Calculated properties

Formula & Case & Method & Remark & Result \\
\hline
SiHI surface species on a Mo$_5$Si$_3$(110) slab with silicon termination & - & optB88-vdW//rev-vdW-DF2 & the same calculation in rev-vdW-DF2 missed its lab check & reaction energy to form it from the gases SiH$_4$, HI and H$_2$ -1.85 eV \\
cyclo[C(CHC)CCCHCHCH]* → CCHCHCHC(C)CHC* on Ru(10$\bar{1}$1) & - & rev-vdW-DF2 & this method missed its lab check; the barrier may be far too high, as the path may not begin at the reactant's lowest pose & E$_a$ from the adsorbed reactant 1.23 eV \\
amorphous InGaZnO4 & O atom (neighbours Zn at 1.85 Å (which has 4 O), Zn at 1.98 Å (4 O), Zn at 2.00 Å (4 O), In at 2.26 Å (6 O); 2.45 Å from the defect) at interstitial H (charge 0; as H on metal; nearest metals Zn at 1.8 Å, Zn at 2.4 Å, Ga at 2.4 Å, In at 2.5 Å and In at 2.9 Å) & HSE06 on r²SCAN geometries & a learned potential made the glass; this form is never the stable one in HSE06 & isotropic hyperfine interaction constant of the ¹⁷O nucleus -24.1 MHz; smallest-magnitude ¹⁷O A-tensor principal component -9.0 MHz; principal value of A(¹⁷O) with the second-largest magnitude -9.1 MHz; principal ¹⁷O hyperfine coupling constant of largest magnitude -54.3 MHz \\
dissociation of adsorbed WO(OH) into adsorbed WO and OH on the Si-terminated (112) surface of tetragonal WSi$_2$ & - & r²SCAN+rVV10//rev-vdW-DF2 & the same calculation in rev-vdW-DF2 missed its lab check & E$_a$ from the adsorbed reactant 0.54 eV \\
gas-phase reaction TeCl(NCO) → TeCl + NCO & - & PBE0-D3(BJ) & - & length of the Te-N bond to the dissociating ligand before dissociation 1.999 Å; total bond order to the leaving ligand (Wiberg-Mayer analysis) 0.81; relaxed force constant (1/compliance constant) of the scissile bond 217 N/m; q$_{Bader}$(leaving ligand) in the reactant -0.55 e; D$_e$ to unrelaxed fragments 276 kJ/mol \\
adsorbed C$_2$H$_6$ on the silicon-terminated (210) surface of HfSi (indexed with b < c < a) & - & detailed balance with unit sticking on rev-vdW-DF2 & this method missed its lab check on binding energies & lg(k$_{des}$/s⁻¹) at T = 200 °C 10.9; lg(k$_{des}$/s⁻¹) at T = 300 °C 11.5; lg(k$_{des}$/s⁻¹) at T = 400 °C 11.9 \\
substrate-free Hf$_{0.5}$Zr$_{0.5}$O$_2$ film with a thickness of 4 cation layers, cut parallel to the (111) plane of the polar Pca21 crystal & polar axis c, Hf and Zr in alternate planes, with 1 × (OH⁻ added on the positive face and H⁺ added on the negative face) per 45 Å² cell & r²SCAN+rVV10 & not checked against measurements; sensitive to the arrangement of H; the k-mesh can miss a band edge & ionization energy I at the face with positive polarization charge 6.58 eV; VBM depth below the vacuum level of the negative polar face 6.11 eV; χ (P⁺ surface) 2.38 eV; EA of the negatively polarized surface 1.91 eV; theoretical energy band gap (counting any surface states) 4.20 eV \\
V_O in amorphous Ga-Zn-O (Ga:Zn = 1:5 at. ratio) & 150-atom sample no. 4 & HSE06 + transition-state theory with r²SCAN prefactors & a learned potential made the glass; not checked against measurements & log10 D$_{eff}$ [cm²/s] (T = 100 °C, E$_F$ = CBM, trapping at q = 0) -23.4; log10 D$_{eff}$ [cm²/s] (T = 200 °C, E$_F$ = CBM, trapping at q = 0) -18.5; log10 D$_{eff}$ [cm²/s] (T = 300 °C, E$_F$ = CBM, trapping at q = 0) -15.3; log10 D$_{eff}$ [cm²/s] (T = 400 °C, E$_F$ = CBM, trapping at q = 0) -13.1 \\
gaseous AgO & name: silver monoxide & ωB97X-D3(BJ) & - & r(Ag-O) 2.008 Å \\
freestanding (100)-oriented nonpolar Pbcn HfO$_2$ thin film with a thickness of 6 cation layers & indexed on a 4.9 × 5.7 × 5.2 Å cell, with 2 H2O taken up on each face per 30 Å² cell & one-shot HSE06 on r²SCAN+rVV10 orbitals and geometries & the same calculation in r2SCAN+rVV10 missed its lab check & surface energy σ (mean of both faces, relative to the crystal and free H2O at 0 K) 0.00 J/m²; adsorption energy per H$_2$O relative to the bare film (negative if favorable) -1.810 eV \\
the aqueous cleavage of the Si-O bond of SiF3-OSO2OH (a cluster model of SiO2 in sulfuric acid) by HF & 3 further explicit waters, etchant at 1 mol/L, associative path & ωB97M-V/SMD//B3LYP-D4 & this method missed its lab check; the change with temperature is unreliable & Gibbs free energy barrier at 80 °C (largest rise from the reactants or any preceding minimum) 20.7 kJ/mol; log10 of the Eyring rate constant per bond (s⁻¹) at 80 °C and 1 M etchant 9.8 \\
the aqueous cleavage of the Ge-O bond of GeF3-OGe(OH)3 (a cluster model of GeO2) by F⁻ & 3 further explicit waters, etchant at 1 mol/L, associative path & LC-ωPBE-D3(BJ)/SMD//B3LYP-D4 & this method missed its lab check & Gibbs free energy barrier at 25 °C (largest rise from the reactants or any preceding minimum) 36.5 kJ/mol; log10 of the Eyring rate constant per bond (s⁻¹) at 25 °C and 1 M etchant 6.4 \\
holes self-trapped as a peroxide in the +2 charge state in amorphous indium zinc oxide (In:Zn atomic ratio 1:1) & on atoms within a few Å of an O site at the top of the valence band, originally bonded to Zn at 1.95 Å, Zn at 1.97 Å, Zn at 2.16 Å, In at 2.17 Å & HSE06 (relaxed in HSE06) & a learned potential made the glass; not checked against measurements, and a related check on crystals missed; one site in one model & correlation energy U including structural relaxation -1.08 eV \\
clean TiN(100) slab & C atom (bonded to 4 C) of intact adsorbed tBuCOOH, coverage 0.86 per nm² & r²SCAN ΔSCF on r²SCAN+rVV10 geometries & not checked against measurements; at best metastable, as a reacted form is lower & initial-state part of the C 1s shift (relative to C bonded to 4 C in gaseous tBuCOOH, after adding the adsorbate-free surface's work function) -0.47 eV \\
tetragonal (P42/nmc) ZrO2 with Ce on 37.5% of the cation sites & stress-free, one quasi-random Zr20Ce12O64 cell & LDA & - & shortest lattice parameter of the pseudocubic cell 5.158 Å; b$_{pc}$ (a$_{pc}$ ≤ b$_{pc}$ ≤ c$_{pc}$) 5.161 Å; longest pseudocubic lattice constant 5.188 Å \\
Al-site In near the a-Al$_2$O$_3$/a-InGaZnO$_4$ interface & 5.1 Å into the amorphous Al2O3 from interface 1, at a site bonded to 5 O, Fermi level at the VBM of amorphous InGaZnO4, against tetragonal In and fcc Al & HSE06 & one site in one model; a hybrid's energy for a metal is a doubtful reference; not checked against measurements & formation energy for a defect charge of 0 4.92 eV \\
a-InGaZnO (In:Ga:Zn = 4:2:3) & O atom (bonded to 1 In and 2 Ga; 2.84 Å from the defect) at interstitial H (charge -1; as H on metal; nearest metals Zn at 1.7 Å, In at 2.0 Å, Ga at 2.5 Å, Zn at 3.0 Å and In at 3.1 Å) & LAK on r²SCAN geometries & such values missed their lab check; a learned potential made the glass; usually not the lowest form at this charge; includes a lasting rearrangement of the glass & C_Q(¹⁷O) 4.78 MHz \\
gas-phase reaction AlMe2(NSi2H6) → AlMe2 + NSi2H6 & NSi2H6: disilylamido & ωB97M(2)//PBE0-D3(BJ) & not checked against measurements & bond dissociation enthalpy (BDE) at 298 K 491.9 kJ/mol \\
bare Si0.5Ge0.5(100), with buckled dimers (p(2×2)) & one impact of a neutral 25 eV Ar atom, incident along the normal, on a line that passes 0.68 Å from Ge 4.4 Å below the top and 1.25 Å from Si 5.8 Å below the top, slab at 0 K, depths below the host's highest atom, negative above it & r²SCAN molecular dynamics & one trajectory, not a mean & change in potential energy ΔU at t = 1.2 fs -0.04 eV; change in potential energy ΔU at t = 7.1 fs 0.01 eV; change in potential energy ΔU at t = 13 fs 0.29 eV; change in potential energy ΔU at t = 19 fs 1.13 eV; change in potential energy ΔU at t = 25.1 fs 2.71 eV; change in potential energy ΔU at t = 31.5 fs 4.25 eV \\
gas-phase LaH$_2$(NH$_2$) fragmenting into LaH(NH$_2$) and atomic hydrogen & - & CCSD(T)//ωB97X-D3(BJ) & not checked against measurements & bond dissociation energy (BDE) at 0 K 2.93 eV \\
a single Mo adatom on Ir(111) under 3% of biaxial compression & - & PBEsol & the same calculation in r2SCAN+rVV10 missed its lab check on metal adatoms & adatom adsorption energy E$_{ads}$ (gas-phase atom as zero, negative if bound) -5.361 eV \\
gaseous CO & name: carbon monoxide & binary-encounter-Bethe (BEB) theory on Hartree-Fock orbitals with an ωB97M-V threshold & not checked against measurements & 15 eV total electron ionisation (EI) cross-section 0.0359 Å²; 20 eV total electron ionisation (EI) cross-section 0.406 Å²; 30 eV total electron ionisation (EI) cross-section 1.29 Å²; 50 eV total electron ionisation (EI) cross-section 2.19 Å²; 70 eV total electron ionisation (EI) cross-section 2.52 Å²; 100 eV total electron ionisation (EI) cross-section 2.62 Å² \\
Si(OSiH$_3$)(OH)F–OSiH$_3$ + H$_3$O⁺(aq) (Si–O acid hydrolysis, SiO$_2$ cluster model) & 3 further explicit waters, etchant at 1 mol/L, associative path & ωB97M-V/SMD//B3LYP-D4 & this method missed its lab check; probably too high, as the hydronium must stay beside the bond & ΔG of the product complex vs. separated reactants (25 °C) 49.9 kJ/mol \\
(100)-oriented orthorhombic Hf$_{0.5}$Zr$_{0.5}$O$_2$ on amorphous Al$_2$O$_3$ & mean line of the regular Al atoms inside the amorphous Al2O3 in a stack & PBEsol ΔSCF on HSE06 geometries & one small model of the interface; the alloy is an ordered stand-in & core-level Al 2p binding energy (from the valence band maximum of orthorhombic Hf0.5Zr0.5O2, calibrated to one measured line) 72.55 eV \\